DFT results

[PBEsol] NbFeAs (P-62m) (remark: not the ground state): electronic density of states near the Fermi level (within about 0.2 eV) = 0.835 states/eV per atom, near-EF spin polarization = 18.60 %, Voigt–Reuss–Hill shear modulus = 95.69 GPa, Young's modulus E in the Hill approximation = 252.1 GPa, elastic stiffness c11 = 350.2 GPa, elastic stiffness c12 = 154.4 GPa
[MACE-MPA-0 (machine-learned potential)] Nb6MoCu5 (Immm) (remark: doubtful: it relaxed to a cell whose proportions differ from the given one's by over 8%): formation energy per atom = 0.1 eV/atom
[r2SCAN] La3FeAl2O9 (Cmmm), under uniaxial strain of +1.6% in the [010] direction: largest local spin magnetic moment μ_spin = 4.125 μB, strain energy per atom = 2.686 meV/atom, σ_uniaxial (tensile > 0) = 4.975 GPa
[LDA] Ti2MnCdC (P4/mmm) (remark: doubtful: it includes the strain energy of another functional's geometry): formation energy per atom = -0.3 eV/atom
[PBEsol] LiTlGeF6 (F-43m) (remark: doubtful): orientationally averaged effective hole mass (harmonic average) = 1.344 m_e
[PBEsol] Sr6FeCoC8 (P-1): volume = 17 Å³ per atom
[r2SCAN-L] ordered CuIn0.5Al0.5STe0.5Se0.5 (P1): calculated band gap = 0.8 eV
[HSE06] Heusler MnCo2Ge, (111) in-plane biaxial strain of -2%: net magnetic moment μ = 1.3 Bohr magnetons per atom [expt.: unstrained MnCo2Ge (Heusler, Fm-3m): saturation moment per atom 1.23 μB]